Calculated properties

B3 AlSb by GGA-PBE -> ν_VRH 0.251, empirical-model Hv 4.411 GPa, longitudinal sound velocity v_l (polycrystalline) 4.660 km/s, shear sound speed (polycrystalline) 2.687 km/s, Debye temperature from elastic constants 284.2 K; vs expt.: Poisson's ratio 0.26 (polycrystal, 298 K), Knoop hardness 4 GPa, longitudinal speed of sound 4.85 km/s (298 K), transverse speed of sound 2.84 km/s, Debye temperature 292 K (zincblende, 300 K)
I1 Te1, isolated sheet by GGA-PBEsol -> ionization potential 5.37 eV
S2 Zr1, isolated sheet by GGA-PBEsol -> average two-dimensional elastic modulus E_2D 75.42 N/m
trigonal ordered In1.5Al1.5N2As in P3m1 by LDA (remark: doubtful: it includes the strain energy of another functional's geometry) -> formation energy from the elements -0.38 eV atom⁻¹
orthorhombic Hf1 Nb3 Si4 in Pmmm, at p = 8 GPa by GGA-PBEsol -> lattice constant a 3.552 Å, lattice parameter b 4.540 Å, length of lattice vector c 7.492 Å, volumetric mass density 7.829 g cm⁻³, average nearest-neighbor distance ⟨d_NN⟩ 2.572 Å, minimum first-shell distance around Si 2.557 Å
HfTiRu2O8 in P2/m, +2.4% uniaxial strain along [100], other dimensions held by GGA-PBE -> strain energy per atom 5.225 meV/atom, axial stress under uniaxial loading (tensile positive) 6.064 GPa
ZnZr2 in I4/mmm by PET-OMat-S (machine-learned potential) -> average volume per atom 20.5 Å^3/atom
monoclinic Ge1 Ni3 Si2 in Pm, +2% uniaxial deformation along [001] by GGA-PBEsol -> density of electronic states g(E) within roughly 0.4 eV on either side of the Fermi level 0.308 states/eV per atom
hexagonal Co1 Si1 in P6_3/mmc by r²SCAN -> density of electronic states g(E) within roughly 0.2 eV on either side of the Fermi level 0.466 states/eV per atom
orthorhombic Ca1 F4 Mg1 in Cmmm by GGA-PBEsol -> average volume per atom 13.3 Å^3/atom
tetragonal ordered Cd0.25Hg0.75Br2 in P-42m by PBE+D3(BJ) -> average volume per atom 33.2 Å^3/atom
monoclinic C1 Ge7 Si8 in C2, biaxially strained by -0.75% in the (001) plane by LDA (remark: doubtful) -> electron band mass 0.27 m0
orthorhombic Al1 Bi1 Cu6 in Pmm2 by PET-OMat-S (machine-learned potential) (remark: without LO-TO splitting) -> highest-frequency Γ mode without LO–TO splitting 300 cm^-1
trigonal Au1 Bi1 S2 in P3m1, at the lattice parameters of AuBiSe2 by LDA -> density of electronic states g(E) within roughly 0.2 eV on either side of the Fermi level 0.242 states/eV per atom, ⟨v_F⟩ 3.993 10⁵ m/s
monoclinic Cd3 S2 Se1 Sn3 Te3 in Cm by rVV10 -> density of electronic states g(E) within roughly 0.4 eV on either side of the Fermi level 0.154 states/eV per atom
anatase-type SnO2 in I4_1/amd by GGA-PBE -> lowest q = 0 optical phonon frequency ν_opt (minus sign if imaginary) 141.6 cm^-1, direction-averaged optical dielectric constant 4.311, orientationally averaged refractive index in the long-wavelength limit 2.076; vs expt.: SnO2 (P42/mnm): electronic permittivity 4.1 (approximate value); SnO2 (cassiterite, P42/mnm): refractive index 1.9968 (at 589 nm)
hexagonal Ga1 Ge5 Lu1 Mn6 in P6mm by GGA-PBE -> magnetic moment per atom 0.87 μB per atom
AlB2N3 in Fmm2 by PBE0@PBE -> computed E_g^dir 5.571 eV
tetragonal ordered MgSn0.5Si0.5N2 in I-4, biaxially strained by -1% in the (001) plane by HSE06@PBE -> computed electronic band gap 3.44 eV
rhombohedral ordered LiTa0.5Nb0.5O3 in R-3, -1.5% uniaxial deformation along [11-20] by GGA-PBEsol -> lattice constant a 5.154 Å, length of lattice vector c 13.79 Å, volumetric mass density 6.077 g cm⁻³, average nearest-neighbor distance ⟨d_NN⟩ 1.971 Å, minimum first-shell distance around Nb 1.971 Å, first-shell Nb bond distance (max.) 1.982 Å
L12 Fe3Ga by revPBE -> magnetic moment per atom 1.76 μB per atom
monoclinic ordered PdGe0.25Si0.75 in Pm by revPBE -> average volume per atom 15.8 Å^3/atom
orthorhombic Mo1 S8 Ta1 W2 in Pmm2, +0.8% uniaxial deformation along [100] by GFN1-xTB (tight binding) -> average volume per atom 17.1 Å^3/atom
FeCoSi4 in R-3m, +2.4% biaxial strain in the (0001) plane by MACE-MPA-0 (machine-learned potential) -> average volume per atom 13.4 Å^3/atom